Computed values

HSE06 gives tetragonal TiTaCoAl₅ intermetallic [P4/mmm, no. 123] (remark: not the ground state; without LO-TO splitting) a highest optical phonon frequency at Γ of 355 cm^-1. HSE06 gives orthorhombic Al₂In₂PAsSb₂ [Fmm2, no. 42] (+2% uniaxial strain parallel to [100]) (remark: without LO-TO splitting) a highest optical phonon frequency at Γ of 352 cm^-1. LDA gives cubic Ba₂GaSbO₆ [Fm-3m, no. 225] (remark: without LO-TO splitting) a highest optical phonon frequency at Γ of 727 cm^-1. PET-OMat-S (machine-learned potential) gives Ga2AlPAs2 [P3m1] (remark: without LO-TO splitting) a highest optical phonon frequency at Γ of 396 cm^-1. EAM (force field) gives orthorhombic WMoPt₂ intermetallic [Pmm2, no. 25] (remark: without LO-TO splitting) a highest optical phonon frequency at Γ of 166 cm^-1. PBEsol predicts that tetragonal HfRu₂As₂ (hafnium ruthenium arsenide) [I4/mmm, no. 139] (remark: without LO-TO splitting) has a highest optical phonon frequency at Γ of 354 cm^-1. HSE06 predicts that cubic Hf₂PdAu intermetallic [Fm-3m, no. 225] (remark: without LO-TO splitting) has a highest optical phonon frequency at Γ of 121 cm^-1. SevenNet-l3i5 (machine-learned potential) gives tetragonal SrHfPt₂ intermetallic [P4/mmm, no. 123] (remark: without LO-TO splitting) a highest optical phonon frequency at Γ of 164 cm^-1. PBEsol gives GaSbAs2 [R-3m] (on the lattice of GaAlAs2) (remark: without LO-TO splitting) a highest optical phonon frequency at Γ of 210 cm^-1. PBEsol predicts that orthorhombic RhCu₅ intermetallic [Cmmm, no. 65] (applied [100]–[001] shear of +3.6%) (remark: without LO-TO splitting) has a highest optical phonon frequency at Γ of 269 cm^-1. r2SCAN predicts that Ca4YScTe6 [C2/m] (remark: without LO-TO splitting) has a highest optical phonon frequency at Γ of 200 cm^-1. HSE06 gives orthorhombic ZrSi₃CGe₃ [Pmm2, no. 25] (remark: without LO-TO splitting) a highest optical phonon frequency at Γ of 706 cm^-1.